Relaxed structures from a DFT study of MoO2Br2 adsorbed on Mo(321) precovered with 5.4 Al per nm²

They can include metastable forms and reference structures, such as a clean host or a free molecule. Learned potentials proposed many of the starting structures, and made any amorphous part.

A slab (Al6Br2Mo67O2), relaxed in rev-vdW-DF2 with the first 30 atoms held:
77
Lattice="9.9571 0 0 -1.9914 11.1768 0 0 0 25" pbc="T T F"
Mo 0 0 6
Mo 7.966 1.863 6
Mo 5.974 3.726 6
Mo 3.983 5.588 6
Mo 1.991 7.451 6
Mo 0 9.314 6
Mo 2.987 0.532 6.841
Mo 0.996 2.395 6.841
Mo 8.961 4.258 6.841
Mo 6.97 6.121 6.841
Mo 4.978 7.983 6.841
Mo 2.987 9.846 6.841
Mo 5.974 1.065 7.683
Mo 3.983 2.927 7.683
Mo 1.991 4.79 7.683
Mo 0 6.653 7.683
Mo 7.966 8.516 7.683
Mo 5.974 10.379 7.683
Mo 8.961 1.597 8.525
Mo 6.97 3.46 8.525
Mo 4.978 5.322 8.525
Mo 2.987 7.185 8.525
Mo 0.996 9.048 8.525
Mo -0.996 10.911 8.525
Mo 3.983 0.266 9.366
Mo 1.991 2.129 9.366
Mo 0 3.992 9.366
Mo 7.966 5.854 9.366
Mo 5.974 7.717 9.366
Mo 3.983 9.58 9.366
Mo 6.975 0.803 10.204
Mo 4.984 2.654 10.204
Mo 2.983 4.516 10.198
Mo 1.005 6.383 10.192
Mo -0.99 8.248 10.197
Mo 6.975 10.114 10.195
Mo 6.002 5.049 11.021
Mo 0.042 1.321 11.06
Mo 8.011 3.187 11.078
Mo 4.035 6.915 11.057
Mo 2.042 8.782 11.055
Mo 0.047 10.637 11.054
Mo 2.999 1.848 11.921
Mo 1.012 3.71 11.948
Mo -0.974 5.574 11.889
Mo 7.012 7.415 11.904
Mo 5.023 9.279 11.896
Mo 3.022 11.145 11.897
Mo 7.947 0.531 12.689
Mo 5.95 2.424 12.735
Mo 3.989 4.274 12.693
Mo 1.989 6.137 12.658
Mo -0.011 7.979 12.672
Mo 7.951 9.827 12.679
Mo 1.028 1.04 13.574
Mo 8.97 2.862 13.583
Mo 7.042 4.795 13.553
Mo 5.055 6.654 13.556
Mo 3.033 8.516 13.573
Mo 1.015 10.339 13.58
Mo 3.975 1.597 14.274
Mo 6.058 9.079 14.312
Mo 4.023 10.88 14.279
Mo 2.054 3.479 14.387
Mo 0.087 5.412 14.386
Mo 8.038 7.164 14.467
Al 2.921 6.145 15.137
Al 8.802 0.522 15.227
Al 0.87 7.958 15.178
Al -1.16 9.794 15.181
Al 4.786 4.257 15.253
Al 6.454 2.081 15.438
O 8.262 2.259 15.793
Mo 7.998 4.336 15.914
O 6.089 3.638 16.373
Br 0.573 4.213 16.694
Br 7.383 6.6 16.985

A slab (Al6Br2Mo67O2), relaxed in rev-vdW-DF2 with the first 30 atoms held:
77
Lattice="9.9571 0 0 -1.9914 11.1768 0 0 0 25" pbc="T T F"
Mo 0 0 6
Mo 7.966 1.863 6
Mo 5.974 3.726 6
Mo 3.983 5.588 6
Mo 1.991 7.451 6
Mo 0 9.314 6
Mo 2.987 0.532 6.841
Mo 0.996 2.395 6.841
Mo 8.961 4.258 6.841
Mo 6.97 6.121 6.841
Mo 4.978 7.983 6.841
Mo 2.987 9.846 6.841
Mo 5.974 1.065 7.683
Mo 3.983 2.927 7.683
Mo 1.991 4.79 7.683
Mo 0 6.653 7.683
Mo 7.966 8.516 7.683
Mo 5.974 10.379 7.683
Mo 8.961 1.597 8.525
Mo 6.97 3.46 8.525
Mo 4.978 5.322 8.525
Mo 2.987 7.185 8.525
Mo 0.996 9.048 8.525
Mo -0.996 10.911 8.525
Mo 3.983 0.266 9.366
Mo 1.991 2.129 9.366
Mo 0 3.992 9.366
Mo 7.966 5.854 9.366
Mo 5.974 7.717 9.366
Mo 3.983 9.58 9.366
Mo 6.977 0.793 10.195
Mo 4.984 2.668 10.191
Mo 2.995 4.524 10.197
Mo 0.994 6.38 10.206
Mo -0.989 8.244 10.201
Mo 6.975 10.107 10.195
Mo 4.018 6.915 11.041
Mo 0.054 1.322 11.051
Mo 8.013 3.191 11.053
Mo 6.015 5.043 11.053
Mo 2.037 8.771 11.069
Mo 0.05 10.632 11.054
Mo 3.037 1.824 11.886
Mo 1.023 3.69 11.904
Mo -0.985 5.587 11.917
Mo 7.005 7.446 11.93
Mo 4.994 9.279 11.933
Mo 3.021 11.13 11.895
Mo 7.952 0.546 12.672
Mo 5.958 2.378 12.666
Mo 3.957 4.253 12.719
Mo 1.983 6.133 12.705
Mo -0.01 8 12.699
Mo 7.958 9.852 12.673
Mo 5.007 6.605 13.529
Mo 1.053 1.045 13.557
Mo 8.971 2.911 13.567
Mo 6.996 4.737 13.578
Mo 3.013 8.479 13.626
Mo 1.046 10.374 13.573
Mo 1.995 3.394 14.247
Mo 4.065 1.612 14.319
Mo 0.028 5.354 14.305
Mo 6.038 9.113 14.365
Mo 4.043 11.024 14.362
Mo 7.993 7.158 14.466
Al 8.9 0.573 15.135
Al 6.788 2.387 15.209
Al 0.783 7.911 15.236
Al -1.117 9.8 15.165
Al 4.807 4.225 15.277
Al 2.502 5.785 15.395
O 2.567 7.633 15.783
Mo 4.675 7.379 15.881
O 4.02 5.472 16.379
Br 4.772 9.854 16.704
Br 6.987 6.773 16.928

A slab (Al6Br2Mo67O2), relaxed in rev-vdW-DF2 with the first 30 atoms held:
77
Lattice="9.9571 0 0 -1.9914 11.1768 0 0 0 25" pbc="T T F"
Mo 0 0 6
Mo 7.966 1.863 6
Mo 5.974 3.726 6
Mo 3.983 5.588 6
Mo 1.991 7.451 6
Mo 0 9.314 6
Mo 2.987 0.532 6.841
Mo 0.996 2.395 6.841
Mo 8.961 4.258 6.841
Mo 6.97 6.121 6.841
Mo 4.978 7.983 6.841
Mo 2.987 9.846 6.841
Mo 5.974 1.065 7.683
Mo 3.983 2.927 7.683
Mo 1.991 4.79 7.683
Mo 0 6.653 7.683
Mo 7.966 8.516 7.683
Mo 5.974 10.379 7.683
Mo 8.961 1.597 8.525
Mo 6.97 3.46 8.525
Mo 4.978 5.322 8.525
Mo 2.987 7.185 8.525
Mo 0.996 9.048 8.525
Mo -0.996 10.911 8.525
Mo 3.983 0.266 9.366
Mo 1.991 2.129 9.366
Mo 0 3.992 9.366
Mo 7.966 5.854 9.366
Mo 5.974 7.717 9.366
Mo 3.983 9.58 9.366
Mo 6.971 0.807 10.21
Mo 4.984 2.652 10.202
Mo 2.989 4.515 10.206
Mo 1.007 6.383 10.188
Mo -0.988 8.255 10.198
Mo 6.971 10.123 10.189
Mo 6.008 5.045 11.012
Mo 0.042 1.33 11.06
Mo 8.015 3.179 11.065
Mo 4.021 6.91 11.069
Mo 2.036 8.778 11.063
Mo 0.049 10.639 11.065
Mo 3.019 1.836 11.931
Mo 1.036 3.689 11.912
Mo -0.972 5.583 11.899
Mo 6.987 7.437 11.868
Mo 4.992 9.284 11.903
Mo 3.014 11.135 11.913
Mo 7.927 0.518 12.679
Mo 5.955 2.42 12.736
Mo 3.994 4.275 12.71
Mo 1.976 6.128 12.673
Mo -0.008 7.979 12.672
Mo 7.927 9.847 12.665
Mo 7.041 4.802 13.507
Mo 5.041 6.639 13.533
Mo 1.007 1.04 13.567
Mo 8.971 2.88 13.607
Mo 3.014 8.51 13.616
Mo 1.006 10.336 13.612
Mo 4.027 1.573 14.295
Mo 0.078 5.286 14.338
Mo 4.017 10.925 14.32
Mo 2.054 3.462 14.374
Mo 7.963 7.271 14.405
Mo 6.044 9.082 14.36
Al 2.927 6.051 15.138
Al 8.752 0.45 15.199
Al 0.81 7.876 15.234
Al -1.165 9.891 15.169
Al 6.791 2.298 15.305
Al 4.827 4.147 15.277
O -0.536 6.637 15.844
Mo 7.89 5.05 15.861
O 6.285 3.747 16.353
Br 0.201 3.671 16.573
Br 6.382 7.187 16.635
